Simulation summary

Pd3Pt2In2 [C2/m] by DFT-r2SCAN → mean net atomic charge of Pd from Bader analysis -0.23 e, mean net atomic charge of Pt from Bader analysis -0.56 e, mean net atomic charge of In from Bader analysis 0.91 e
Ba2Ag2Ga3 [C2/m] by DFT-r2SCAN → volume-normalized absorption cross section of a small nanosphere in water (400–700 nm) 20 μm²/μm³, volume-normalized absorption cross section of a small nanosphere in water (700–1350 nm) 5.7 μm²/μm³
Sr2IrPdGa4 [Amm2] by DFT-r2SCAN → N(EF) 0.47 per eV per atom
Ce3NiPt2Pb2Sn [Amm2] by DFT-r2SCAN → plasma frequency ωp 2.19 eV, √⟨v_F²⟩ 2.82 ×10⁵ m/s, product of resistivity and mean free path 32.7 ×10⁻¹⁶ Ω m², ωp,min 1.71 eV, highest plasma frequency ωp in any direction 2.79 eV, ρλ product along the best axis 20.1 ×10⁻¹⁶ Ω m²
C14H12F12I2N2 [P-1] by r2SCAN+rVV10 → mean atoms-in-molecules (AIM) basin volume for C 6.9 Å³, mean atoms-in-molecules (AIM) basin volume for H 6.7 Å³, mean atoms-in-molecules (AIM) basin volume for N 22.2 Å³, mean atoms-in-molecules (AIM) basin volume for I 42.9 Å³, mean atoms-in-molecules (AIM) basin volume for F 14.2 Å³
SrFe2PN [Cmcm] by DFT-r2SCAN → main component Vzz of the EFG tensor at P -2.52 ×10²¹ V/m², asymmetry parameter of the electric field gradient at P 0.79, main component Vzz of the EFG tensor at N -0.52 ×10²¹ V/m², asymmetry parameter of the electric field gradient at N 0.41, magnitude of the N quadrupole coupling constant 0.255 MHz, highest-frequency N NQR line 0.218 MHz
HfNbB4 [P6/mmm] by DFT-r2SCAN → mean net atomic charge of Hf from Bader analysis 1.68 e, mean net atomic charge of Nb from Bader analysis 1.42 e, mean net atomic charge of B from Bader analysis -0.77 e
KZn(HPO4)(H2PO4)·H2O [P-1] by r2SCAN shifted to the HSE06 gap → refractive index in the long-wavelength limit 1.53, clamped-ion dielectric permittivity ε(∞) 2.33, n at 589 nm 1.53, long-wavelength refractive-index anisotropy 0.019, birefringence at a wavelength of 589 nm 0.020, νd 82